Simulation summary

an m-ZrO2 (-101) slab in vacuum (P21/c, 8 cation layers) (surface excess of 3 O per 35 Å² on each side, as peroxo species) was studied in r2SCAN+rVV10 (remark: the same calculation in HSE06 missed its lab check; the k-mesh can miss a band edge), where its ionisation energy (from the bulk band edge, mean of both faces) equals 8.35 eV.

an unsupported 8-cation-layer HfO2 (112) slab cleaved from the tetragonal P42/nmc phase (indexed with a = 3.6 Å, b = 3.6 Å, c = 5.2 Å, coverage of 3 NH3 per 36 Å² on each surface) was studied in one-shot HSE06 on r2SCAN+rVV10 orbitals and geometries (remark: not checked against measurements; the film left that phase as it relaxed, and what it became depends on the search; some molecules are loosely bound and turn easily; sensitive to the arrangement of H; the k-mesh can miss a band edge), where its ionisation energy (mean of both faces) equals 5.80 eV, its electron affinity (mean of both faces) equals 0.77 eV and its calculated band gap (counting any surface states) equals 5.04 eV.